WMo₂TiSe₈ (space group P3m1, no. 156), [112̄0] axis strained uniaxially by +1.2% | GFN1-xTB (tight binding) (remark: doubtful: it relaxed to a cell whose proportions differ from the given one's by over 8%) | density of states N(E) averaged over approximately EF ± 0.4 eV: 0.336 states/eV per atom | E_strain: 1.060 meV per atom | longitudinal stress in uniaxial tension (+) or compression (−): 1.384 GPa
L12 TiCo₃ (space group Pm3̄m, no. 221), -1.5% (110) biaxial strain | DFT (PBEsol) | volumetric mass density: 8.556 g/cm³ | nearest-neighbor distance averaged over all atoms: 2.477 Å | smallest first-neighbour distance of titanium: 2.477 Å | maximum distance from Ti to its first-shell neighbors: 2.514 Å | lattice strain Δd/d0 of the (110) planes: -0.028 %
RhGe2 (space group Fm-3m) | hybrid DFT (HSE06) | density of states N(E) averaged over approximately EF ± 0.2 eV: 0.310 states/eV per atom | mean Fermi speed: 9.522 10⁵ m/s
V3Mn2ReCo3Pt3 (space group P-1), +1.5% biaxial strain in the (100) plane | DFT (r2SCAN) (remark: doubtful) | net spin moment: 0.60 μ_B/atom
CsCd₄Bi₃ (space group P4/mmm, no. 123), [110] axis strained uniaxially by +2.4% | r²SCAN+D4 | density of states N(E) averaged over approximately EF ± 0.2 eV: 0.116 states/eV per atom
ordered MoSe₁.₅Te₀.₅ (space group Cm, no. 8) | rVV10 | average volume per atom: 23.5 Å³/atom
Ti2W2C3 (space group R-3m) | PBEsol+DMFT | highest long-lived on-site d-electron moment in the paramagnetic (PM) phase: 0.112 Bohr magnetons | maximum short-time (τ = 0) d-shell moment: 1.569 Bohr magnetons | quasiparticle mass enhancement: 1.089
AlVO3 (space group C2/m), spins parallel | DFT (r2SCAN) | net spin moment: 0.40 μ_B/atom
Si2S3Se (space group Fmm2), at 12 GPa | HSEsol | calculated band gap: 0.00 eV
KRhF6 (space group R-3), +1% biaxial strain in the (10-10) plane | DFT (PBEsol) | average volume per atom: 14.7 Å³/atom
Co₅Fe₃ (space group Pmmm, no. 47) | PET-OMat-S (machine-learned potential) | formation energy per atom: -0.02 eV per atom
AlTa₃C₄ (space group C2/m, no. 12) | MACE-MPA-0 (machine-learned potential) | isotropic shear modulus μ (Hill approximation): 166.5 GPa | polycrystalline Young's modulus (Hill): 426.6 GPa | ν_VRH: 0.281 | vL (polycrystal): 6.829 km s⁻¹ | polycrystalline transverse sound velocity: 3.768 km s⁻¹ | ΘD (elastic): 563.2 K
Mo₂GeSe₆ (space group C2/m, no. 12) | DFT (LDA) | calculated band gap: 0.00 eV
Sc₂C (space group P3̄m1, no. 164), under 8 GPa | HISS | average volume per atom: 16.6 Å³/atom
Sr₂PtLi (space group R3m, no. 160) | DFT (PBEsol) (remark: doubtful) | mean Fermi speed: 4.083 10⁵ m/s
ordered Pt₅Se₀.₅S₃.₅ (space group P1, no. 1) | DFT (PBEsol) | calculated band gap: 0.00 eV
Al₃B₄N₄P₃ (space group Imm2, no. 44) | OFR2 (remark: doubtful: it includes the strain energy of another functional's geometry) | formation energy per atom: -0.42 eV per atom
CaInI₃ (space group R3m, no. 160) | hybrid DFT (HSE06) (remark: doubtful: it includes the strain energy of another functional's geometry) | formation energy per atom: -1.29 eV per atom
GaAs (space group P6₃/mmc, no. 194) | hybrid DFT (HSE06) | density of states N(E) averaged over approximately EF ± 0.2 eV: 0.308 states/eV per atom | mean Fermi speed: 10.16 10⁵ m/s
Nb2Ga3 (space group P-1) | PET-MAD-S 1.6 (machine-learned potential) | average volume per atom: 16.5 Å³/atom
ZrAuSn (space group P6₃/mmc, no. 194) | PET-OMAD-S (machine-learned potential) | formation energy per atom: -0.51 eV per atom
CB₄Cl₆O (space group R3m, no. 160), shear strain of +1.5% between the [0001] and [112̄0] directions | HSE06+D3 | calculated band gap: 5.40 eV
Cd₂GeSiN₄ (space group I4̄2m, no. 121), +1.5% (001) biaxial strain | vdW-DF-cx | calculated lowest direct band-gap energy E_dir: 0.619 eV
ilmenite-type ZnSiO₃, +1% (101̄0) biaxial strain | PBEsol+D3 (remark: doubtful) | directionally averaged hole effective mass (harmonic mean): 1.817 m_e